crystal & system & theory & remark & shift in the O K-edge absorption threshold with respect to the same atom without the defect [eV] & O K-edge absorption centroid shift relative to the same atom without the defect [eV] \\
\hline
amorphous InGaZnO4 of low density (5.53 g/cm³) & O atom (neighbours Ga at 1.81 Å (which has 4 O), In at 2.11 Å (6 O), In at 2.34 Å (5 O); 3.36 Å from the defect) at an O vacancy (charge +2; the missing O was bonded to 1 Ga and 2 Zn; nearest metals Zn at 2.3 Å, Ga at 2.3 Å, Ga at 3.0 Å, Zn at 3.2 Å and Ga at 3.8 Å) & r2SCAN with a full core hole & such values missed their lab check; a learned potential made the glass; includes a lasting rearrangement of the glass & -0.21 & 0.20 \\
amorphous indium gallium zinc oxide with an atomic ratio of In:Ga:Zn = 1:2:1 & O atom (neighbours Ga at 1.93 Å (which has 4 O), Ga at 1.93 Å (4 O), Zn at 1.99 Å (4 O), Zn at 2.20 Å (4 O); 2.36 Å from the defect) at an O vacancy (charge +2; the missing O was bonded to 1 In, 2 Ga and 1 Zn; nearest metals In at 2.2 Å, Ga at 2.3 Å, Ga at 2.3 Å, Zn at 2.4 Å and Ga at 3.2 Å) & LAK with a full core hole on r2SCAN geometries & such values missed their lab check; a learned potential made the glass; includes a lasting rearrangement of the glass & 0.33 & -0.47 \\
amorphous In-Ga mixed oxide with a molar In-to-Ga ratio of 2:1 & O atom (of a hydroxyl; neighbours Ga at 1.89 Å (which has 4 O), In at 2.33 Å (6 O), In at 2.35 Å (6 O); H at 1.003 Å; 1.0 Å from the defect) at interstitial H (charge +1; as a hydroxyl; nearest metals Ga at 2.3 Å, In at 2.4 Å, Ga at 2.6 Å, In at 3.0 Å and In at 3.4 Å) & r2SCAN with half a core hole & such values missed their lab check; a learned potential made the glass & 1.85 & 1.32 \\